| Crystal | System | Theory | Remark | E_ads of the molecule (negative = bound) [eV] |
|---|---|---|---|---|
| clean Cu(111) | trimethylaluminium adsorbed on a full inhibitor layer of butanethiol (bound by BuSH → C4H9S* + ½ H2; 6.1 per nm²), less one molecule per cell,, in-plane cell area 1.48 nm² | rev-vdW-DF2//r2SCAN+rVV10 | not checked against measurements | -0.31 |